DFT results

| compound | space group | functional | shear modulus [GPa] | Young's modulus [GPa] |
|---|---|---|---|---|
| LaCu4 | I-4m2 | r²SCAN | 30 | 82 |
| ScMn6Ga2Ge4 | P-6m2, No. 187 | r²SCAN | 76 | 179 |
| Mg3Rh3Ga | I4mm | r²SCAN | 67 | 165 |
| Y31RuAg32 | Im-3m | r²SCAN | 25 | 67 |
| GaMoO3 | C2/c, No. 15 | r2SCAN+U | 42 | 116 |
| Cs2Mn3S4 | Ibam, No. 72 | r2SCAN+U | 16 | 41 |
| Ti5Ge3 | P63/mcm, No. 193 | r²SCAN | 89 | 220 |
| ZrSnSe4 | P2/m, No. 10 | r2SCAN+rVV10 | 18 | 46 |
| CaTi16C8As7 | P-6m2, No. 187 | r²SCAN | 79 | 203 |
| Zr2GeSi3 | C2221 | r²SCAN | 99 | 238 |
| ThCo2Ge2 | I4/mmm, No. 139 | r²SCAN | 75 | 192 |
| PdCu3Au4 | P4/mmm, No. 123 | r²SCAN | 31 | 87 |
| magnesiochromite (magnesium chromite) | - | r2SCAN+U | 77 | 202 |
| ordered InTe0.5S0.5 | P-6m2, No. 187 | r2SCAN+rVV10 | 15 | 38 |
| ZnSnBiAs | Cc, No. 9 | r2SCAN+rVV10 | 26 | 68 |
| MgNb2B6 | P6/mmm, No. 191 | r²SCAN | 186 | 437 |